DFT results

[HSE06 on r²SCAN geometries] amorphous phase of In-Ga-Zn-O with 5:1:6 cation stoichiometry, Zn atom (bonded to 4 O; 3.28 Å from the defect) at interstitial H (charge -1; as H on metal; nearest metals Ga at 1.6 Å, Ga at 2.4 Å, Zn at 2.4 Å, Zn at 2.9 Å and In at 3.2 Å) (remark: such values missed their lab check; a learned potential made the glass; usually not the lowest form at this charge): ⁶⁷Zn quadrupolar coupling constant C_Q = 21.8 MHz
[LAK on r²SCAN geometries] amorphous In-Ga-Zn oxide (In:Ga:Zn = 4:2:3), Zn atom (bonded to 4 O at 1.95 to 2.04 Å), defect-free, quenched sample 5 (remark: such values missed their lab check; a learned potential made the glass): ⁶⁷Zn quadrupolar coupling constant C_Q = 16.5 MHz
[LAK on r²SCAN geometries] non-crystalline InGaZnO₄, Zn atom (neighbours O at 1.91, 1.94 and 1.98 Å; H at 1.71 Å; nearest metal Zn at 2.87 Å; 1.71 Å from the defect) at interstitial H (charge -1; as H on metal; nearest metals Zn at 1.7 Å, In at 1.9 Å, Zn at 2.7 Å, In at 2.9 Å and Ga at 3.3 Å) (remark: such values missed their lab check; a learned potential made the glass; usually not the lowest form at this charge; includes a lasting rearrangement of the glass): ⁶⁷Zn quadrupolar coupling constant C_Q = 21.2 MHz, electric-field-gradient (EFG) asymmetry η = 0.78
[DFT-r2SCAN] amorphous InZnO_x (In/Zn = 1/2), Zn atom (bonded to 4 O; 3.28 Å from the defect) at an O vacancy (charge +2; the missing O was bonded to 1 In and 3 Zn; nearest metals In at 2.3 Å, Zn at 2.4 Å, Zn at 2.5 Å, Zn at 2.7 Å and Zn at 3.3 Å) (remark: such values missed their lab check; a learned potential made the glass): ⁶⁷Zn quadrupolar coupling constant C_Q = 9.4 MHz, electric-field-gradient (EFG) asymmetry η = 0.76
[DFT-r2SCAN] amorphous phase of In-Ga-Zn-O with 1:1:4 cation stoichiometry, Zn atom (bonded to 5 O; to 4 O without the defect; 3.02 Å from the defect) at an O vacancy (charge 0; the missing O was bonded to 4 Zn; nearest metals Zn at 1.7 Å, Zn at 1.9 Å, Zn at 1.9 Å, Zn at 3.0 Å and In at 3.4 Å) (remark: such values missed their lab check; a learned potential made the glass): ⁶⁷Zn quadrupolar coupling constant C_Q = 38.5 MHz, electric-field-gradient (EFG) asymmetry η = 0.29
[LAK on r²SCAN geometries] amorphous In-Zn oxide (In:Zn = 1:1), Zn atom (bonded to 4 O at 1.91 to 2.06 Å), defect-free, quenched sample 3 (remark: such values missed their lab check; a learned potential made the glass): ⁶⁷Zn quadrupolar coupling constant C_Q = -17.8 MHz
[LAK on r²SCAN geometries] amorphous In-Zn oxide (In:Zn = 1:3), Zn atom (neighbours O at 1.93, 1.96, 2.16 and 2.30 Å; H at 1.63 Å; nearest metal Zn at 2.55 Å; 1.63 Å from the defect) at interstitial H (charge -1; as H on metal; nearest metals Zn at 1.6 Å, Zn at 1.8 Å, Zn at 1.8 Å, Zn at 2.5 Å and Zn at 3.3 Å) (remark: such values missed their lab check; a learned potential made the glass; usually not the lowest form at this charge; the sign means little, as η is near 1): ⁶⁷Zn quadrupolar coupling constant C_Q = 23.2 MHz, electric-field-gradient (EFG) asymmetry η = 1
[DFT-r2SCAN] amorphous phase of In-Ga-Zn-O with 1:3:2 cation stoichiometry, Zn atom (bonded to 4 O; 3.58 Å from the defect) at an O vacancy (charge +2; the missing O was bonded to 2 In, 1 Ga and 1 Zn; nearest metals In at 2.1 Å, Ga at 2.2 Å, Zn at 2.5 Å, Zn at 3.6 Å and In at 3.6 Å) (remark: such values missed their lab check; a learned potential made the glass): ⁶⁷Zn quadrupolar coupling constant C_Q = 23.1 MHz, electric-field-gradient (EFG) asymmetry η = 0.49
[DFT-r2SCAN] amorphous phase of In-Ga-Zn-O with 1:1:2 cation stoichiometry, Zn atom (bonded to 3 O and 1 H; to 4 O without the defect; 1.67 Å from the defect) at an O vacancy holding one H (charge -1; as H on metal; the missing O was bonded to 1 In and 2 Zn; nearest metals Zn at 1.9 Å, Zn at 2.3 Å, Zn at 2.9 Å, In at 2.9 Å and Zn at 3.3 Å) (remark: such values missed their lab check; a learned potential made the glass; it may ionize in a larger cell; metals trap two of the electrons, and in HSE06 such forms are almost never as stable as charge +1; includes a lasting rearrangement of the glass): ⁶⁷Zn quadrupolar coupling constant C_Q = 17.3 MHz, electric-field-gradient (EFG) asymmetry η = 0.61
[LAK on r²SCAN geometries] amorphous phase of In-Ga-Zn-O with 2:1:1 cation stoichiometry, Zn atom (bonded to 4 O; 3.53 Å from the defect) at interstitial H (charge -1; as a hydroxyl; nearest metals Zn at 2.4 Å, Zn at 2.5 Å, In at 2.6 Å, In at 2.8 Å and In at 3.0 Å) (remark: such values missed their lab check; a learned potential made the glass; metals trap two of the electrons, and in HSE06 such forms are almost never as stable as charge +1): ⁶⁷Zn quadrupolar coupling constant C_Q = -13.7 MHz
[HSE06 on r²SCAN geometries] amorphous phase of In-Ga-Zn-O with 3:1:2 cation stoichiometry, Zn atom (bonded to 5 O; 3.13 Å from the defect) at interstitial H (charge -1; as a hydroxyl; nearest metals Ga at 2.3 Å, In at 2.7 Å, In at 2.7 Å, Zn at 3.1 Å and In at 3.2 Å) (remark: such values missed their lab check; a learned potential made the glass; metals trap two of the electrons, and in HSE06 such forms are almost never as stable as charge +1; includes a lasting rearrangement of the glass): ⁶⁷Zn quadrupolar coupling constant C_Q = 13.3 MHz
[DFT-r2SCAN] amorphous phase of In-Ga-Zn-O with 1:3:6 cation stoichiometry, Zn atom (bonded to 6 O at 2.00 to 2.48 Å), quenched sample no. 4, free of defects (remark: such values missed their lab check; a learned potential made the glass): ⁶⁷Zn quadrupolar coupling constant C_Q = -16.9 MHz, electric-field-gradient (EFG) asymmetry η = 0.57
[HSE06 on r²SCAN geometries] amorphous GaZnO_x (Ga/Zn = 1/2), Zn atom (bonded to 4 O; 2.51 Å from the defect) at interstitial H (charge +1; as a hydroxyl; nearest metals Zn at 2.5 Å, Zn at 2.5 Å, Zn at 2.5 Å, Zn at 2.9 Å and Ga at 2.9 Å) (remark: such values missed their lab check; a learned potential made the glass): ⁶⁷Zn quadrupolar coupling constant C_Q = 30.0 MHz
[HSE06 on r²SCAN geometries] amorphous phase of In-Ga-Zn-O with 2:1:2 cation stoichiometry, Zn atom (bonded to 5 O at 1.96 to 2.46 Å), quenched sample no. 3, free of defects (remark: such values missed their lab check; a learned potential made the glass): ⁶⁷Zn quadrupolar coupling constant C_Q = 17.7 MHz
[DFT-r2SCAN] amorphous phase of In-Ga-Zn-O with 1:2:1 cation stoichiometry, Zn atom (bonded to 4 O; 2.72 Å from the defect) at an O vacancy holding two H (charge 0; as two H on metals; the missing O was bonded to 3 In; nearest metals In at 2.1 Å, In at 2.1 Å, In at 2.1 Å, Ga at 3.2 Å and Zn at 3.7 Å) (remark: such values missed their lab check; a learned potential made the glass): ⁶⁷Zn quadrupolar coupling constant C_Q = -24.3 MHz, electric-field-gradient (EFG) asymmetry η = 0.51
[HSE06 on r²SCAN geometries] amorphous phase of In-Ga-Zn-O with 5:1:3 cation stoichiometry, Zn atom (bonded to 4 O at 1.94 to 2.11 Å), quenched sample no. 3, free of defects (remark: such values missed their lab check; a learned potential made the glass): ⁶⁷Zn quadrupolar coupling constant C_Q = 15.0 MHz
[LAK on r²SCAN geometries] amorphous GaZnO_x (Ga/Zn = 1/1), Zn atom (bonded to 4 O; 3.76 Å from the defect) at an O vacancy holding two H (charge +2; as one H on metal and a hydroxyl; the missing O was bonded to 2 Ga and 2 Zn; nearest metals Ga at 1.8 Å, Zn at 2.6 Å, Zn at 2.9 Å, Ga at 3.0 Å and Zn at 3.1 Å) (remark: such values missed their lab check; a learned potential made the glass; the sign means little, as η is near 1): ⁶⁷Zn quadrupolar coupling constant C_Q = 28.2 MHz